DFT results

With HISS, we obtain for an O vacancy with added 2 F near the interface of amorphous SiO2 on amorphous InGaZnO4 (model 2) (1.3 Å into the amorphous InGaZnO4 from interface 2) (remark: one site in one model; shallow levels aren't counted) a lowest-formation-energy charge state across the whole amorphous InGaZnO4 band gap of 0.00 e.
Calculations on an O vacancy with added 2 F near the interface of amorphous HfO2 on amorphous InGaZnO4 (6.3 Å into the amorphous InGaZnO4 from interface 1) with HISS (remark: one site in one model; shallow levels aren't counted) yield a lowest-formation-energy charge state across the whole amorphous InGaZnO4 band gap of 0.00 e.
Calculations on H interstitial near the amorphous Al2O3/amorphous InGaZnO4 interface (6.5 Å from interface 2 in a-InGaZnO4, bonded to 1 O for q = +1 and to 2 Zn for q = -1) with r2SCAN (remark: one site in one model; shallow levels aren't counted) yield a lowest-formation-energy charge state across the whole amorphous InGaZnO4 band gap of 1 e.